DFT results

At the r²SCAN+rVV10 level, tetragonal Mn<sub>2</sub>FePdCoNi [I4mm, no. 107] (remark: doubtful: it includes the strain energy of another functional's geometry) shows an energy of mixing from Mn2FePdNi2 and Mn2FePdCo2 in the P4mm structure of 0.619 meV/atom. At the r²SCAN+rVV10 level, Mn4Fe2Pd2CoNi3 [I4mm] (remark: doubtful: it includes the strain energy of another functional's geometry) shows an energy of mixing from Mn2FePdNi2 and Mn2FePdCo2 in the P4mm structure of -13.43 meV/atom.